Calculated properties

At the r2SCAN+rVV10 level, the 180° domain wall on the (11-20) plane in wurtzite BeO (armchair inversion domain boundary, +4% biaxial strain perpendicular to the c axis) (remark: not checked against measurements) shows a domain-wall energy of 219.2 mJ/m², a Peierls energy barrier for one-step translation of the whole domain wall of 249.2 mJ/m², a lattice depinning field of the domain wall moving as a whole, 0 K of 30 MV/cm and a difference in polarization between the domains on either side of the wall of 227.7 μC/cm2.